Calculated properties

A Cd atom occupying a Pd lattice site (Cd_{Pd}) in tetragonal C1 Co1 La2 Pd1 in P4/mmm, no. 123 (site fraction 1/6) was studied in PET-OMat-S (machine-learned potential), where its ΔE_sub equals 0.97 eV.
A neutral Se-site vacancy (V_{Se}) (site 2 of 3) in trigonal Hf2 Se3 Ta1 Te3 in P3m1, no. 156 (36-atom supercell, referenced to the pure elements) was studied in PET-OMat-S (machine-learned potential) (remark: doubtful: it includes the strain energy of another functional's geometry), where its defect formation energy equals 3.46 eV.
A Mg atom occupying a Pt lattice site (Mg_{Pt}) in L12 Fe3Pt (site fraction 1/8) was studied in HSE (remark: doubtful: the cells may be in different spin or electronic states, so their differences needn't come from the stated change), where its DOS near E_F (about ±0.4 eV) equals 0.309 states/eV per atom and its spin polarisation of the electronic states near the Fermi level equals -37.10 %.
The (101) surface of FeZn in P4/mmm (10.5 Å film) was studied in GGA-PBEsol, where its vacuum work function equals 4.85 eV.
Within r²SCAN, a Sn atom occupying a Sb lattice site (Sn_{Sb}) in chalcopyrite ZnGeSb2 (site fraction 1/16) is found to have a unit cell dimension a of 6.104 Å, a lattice parameter c of 12.21 Å, a mean dopant-site bond length (CN = 4) of 2.632 Å and a relative change in volume per atom of -0.088 %.
Neutral Mo on the Te site (Mo_{Te}) (site 1 of 3) in trigonal Mo1 S1 Te1 in P3m1, no. 156 (36-atom supercell, referenced to the pure elements) was studied in SevenNet-l3i5 (machine-learned potential) (remark: doubtful: it includes the strain energy of another functional's geometry), where its defect formation energy equals 2.26 eV.
monoclinic As4 Co4 Fe2 Mn1 Ta1 in Pm, no. 6 was studied in PBEsol+SOC, where its DOS near E_F (about ±0.4 eV) equals 0.806 states/eV per atom, its max. atomic spin moment m_s equals 3.186 μ_B and its maximum absolute m_orb over all atomic sites equals 0.084 μ_B.
Within mBEEF, tetragonal Cd1 Pb2 S1 Se2 in I4mm, no. 107 is found to have a theoretical direct gap E_g,dir of 1.251 eV.
Within r²SCAN, tetragonal Al3 Fe1 in P42/mnm, no. 136 is found to have an average volume per atom of 15.2 Å³ per atom.
a (101)-oriented tetragonal Ge1 N1 Sc3 surface in P4/mbm, no. 127 (5.3 Å thick film) was studied in r²SCAN, where its surface energy equals 1.65 J/m2.
A neutral Mg-site vacancy (V_{Mg}) in tetragonal Ba2 Mg1 O1 Sr1 in P4/mmm, no. 123 (simulation box of 30 atoms) was studied in r²SCAN, where its mean outward displacement of first-shell atoms from the defect site equals 0.010 Å and its greatest distance moved by any host atom equals 0.029 Å.
A neutral S interstitial (S_{i}) in trigonal Ba3 O1 S2 in P-3m1, no. 164 (simulation box of 24 atoms) was studied in r²SCAN, where its greatest distance moved by any host atom equals 1.605 Å.
triclinic Ag3 Au1 Hg4 S4 in P-1, no. 2 was studied in r²SCAN, where its formation energy from the elements equals -0.16 eV per atom.
Within r²SCAN, monoclinic N12 Nb5 Ta3 in Pm, no. 6 is found to have a theoretical bandgap energy of 0.00 eV.
Ga6AlBN4As4 in P1 was studied in r²SCAN, where its mass density equals 5.417 g/cm^3, its average nearest-neighbour interatomic distance equals 1.975 Å, its unit cell dimension a equals 6.713 Å, its cell parameter along the b axis equals 6.774 Å, its lattice parameter c equals 7.047 Å and its mean B NN distance equals 1.558 Å.
Within r²SCAN, the (100) surface of RbLiWO4 in I-4 (8.6 Å film) is found to have an E_vac − E_VBM of 7.32 eV.
a (010)-oriented monoclinic Nb4 W3 surface in Cm, no. 8 (4.8 Å thick film) was studied in HSE, where its DOS near E_F (about ±0.2 eV) equals 0.606 states/eV per atom.
a (100)-oriented orthorhombic RuB2 surface (4.3 Å thick film) was studied in WC, where its vacuum work function equals 4.98 eV.
A neutral O-site vacancy (V_{O}) (site 2 of 4) in monoclinic Mg1 O8 Zn7 in C2/m, no. 12 (48-atom supercell, referenced to the pure elements) was studied in SevenNet-l3i5 (machine-learned potential), where its defect formation energy equals 4.28 eV.
tetragonal Ca1 Ga1 Rh2 Si1 in I4mm, no. 107 was studied in r²SCAN+D3(BJ), where its average volume per atom equals 17.1 Å³ per atom.
Within r²SCAN, a Sb atom occupying a Sn lattice site (Sb_{Sn}) in hexagonal Si1 Sn2 Ti3 Zr3 in P-62m, no. 189 (with 16.7% antimony) is found to have a DOS near E_F (about ±0.4 eV) of 0.531 states/eV per atom.
Within SCAN+rVV10, a (11-20)-oriented rhombohedral Cd1 Pb3 S2 Se2 surface in R-3m, no. 166 (8.3 Å thick film) is found to have an E_vac − E_VBM of 5.08 eV.
Within r²SCAN+D3(BJ), trigonal S7 Sb1 Ta4 in P-3m1, no. 164 (distant dopant pair) is found to have a DOS near E_F (about ±0.4 eV) of 0.615 states/eV per atom and a defect–defect interaction energy (negative if attractive) of 0.160 eV.
In substituting for Al (14-fold site) in ScTiNi4Al2 in P4/mmm (1 in 8) was studied in BEEF-vdW (remark: doubtful: it includes the strain energy of another functional's geometry), where its ΔE_sub equals 0.79 eV.
A neutral Al-site vacancy (V_{Al}) (11-fold site) in trigonal Al6 Ge2 Rh1 in P31m, no. 157 (simulation box of 54 atoms) was studied in HSE, where its DOS near E_F (about ±0.4 eV) equals 0.187 states/eV per atom.
Within r²SCAN, a neutral interstitial N atom (N_{i}) in monoclinic Cu2 Rh1 Se4 in P2/m, no. 10 (simulation box of 28 atoms) is found to have a DOS near E_F (about ±0.4 eV) of 0.360 states/eV per atom.
A Zn atom occupying a Co lattice site (Zn_{Co}) (next to 11 Co and 1 Cr) in tetragonal Co8 Cr1 in I4/mmm, no. 139 (site fraction 1/24) was studied in r²SCAN (remark: doubtful: the cells may be in different spin or electronic states, so their differences needn't come from the stated change), where its unit cell dimension a equals 7.532 Å, its lattice parameter c equals 3.548 Å, its mean dopant-site bond length (CN = 12) equals 2.537 Å and its relative change in volume per atom equals 0.153 %.
a (110)-oriented tetragonal Ga1 In1 Sb2 surface in I-42d, no. 122 (6.7 Å thick film) was studied in r²SCAN+rVV10 (remark: doubtful: it includes the strain energy of another functional's geometry), where its surface energy equals 0.63 J/m2.
tetragonal Ag5 Sb1 Zn1 in P4/mmm, no. 123 was studied in SG4, where its DOS near E_F (about ±0.4 eV) equals 0.348 states/eV per atom.
Within optPBE-vdW, a (10-10)-oriented hexagonal Ta1 Ti2 Zn6 surface in P6/mmm, no. 191 (6.3 Å thick film) is found to have a vacuum work function of 4.86 eV.
Within HSE12s, orthorhombic Cu2 Ga1 Pt5 in Pbam, no. 55 is found to have a DOS near E_F (about ±0.4 eV) of 0.394 states/eV per atom.
Within AM05, an In atom occupying an Au lattice site (In_{Au}) (12-fold site) in tetragonal Al1 Au5 Mg1 in P4/mmm, no. 123 (site fraction 1/20) (remark: doubtful) is found to have a DOS near E_F (about ±0.4 eV) of 0.270 states/eV per atom.